{"compound": "Co1 Si1", "space_group": "Pnma", "expt.": "Co1 Si1 (P213): formation enthalpy = -100 kJ/mol (298 K)", "method": "LDA", "formation energy from the elements [eV atom⁻¹]": -0.66}
{"compound": "Nb1 O8 Ti2 V1", "space_group": "C222", "method": "r2SCAN+rVV10", "electronic density of states near the Fermi level (within about 0.4 eV) [states/eV per atom]": 0.312, "electron spin polarization in an energy window around EF [%]": 86.94, "largest atomic spin magnetic moment [μB]": 1.666}
{"compound": "NiSi3P4", "space_group": "Fmm2", "system": "neutral Li interstitial, under +0.75% of biaxial strain in the (110) plane, 32-atom cell, from the pure elements", "method": "MACE-MPA-0 (machine-learned potential)", "defect formation energy [eV]": 0.50}
{"compound": "MoN", "space_group": "P63/mmc", "system": "(11-20) surface, 7.2 Å film", "method": "PBE", "electronic density of states near the Fermi level (within about 0.2 eV) [states/eV per atom]": 0.615}
{"compound": "LuTe", "space_group": "P63/mmc", "system": "(11-20) surface, 10.0 Å film", "method": "PBE", "electronic density of states near the Fermi level (within about 0.2 eV) [states/eV per atom]": 0.630}
{"compound": "δ′-Ti2N", "system": "boron substituting for nitrogen, 1 out of 10", "method": "MACE-MPA-0 (machine-learned potential)", "ΔE_sub [eV]": 3.11}
{"compound": "Te1 Zn1", "system": "film, in (10-10) orientation,, slab thickness of about 11 Å", "method": "HSE06", "conduction band minimum below the vacuum level [eV]": 3.05}
{"compound": "CaGa2C2", "space_group": "P2/m", "system": "(110) surface, 10.2 Å film", "method": "PBE", "vacuum work function [eV]": 3.34}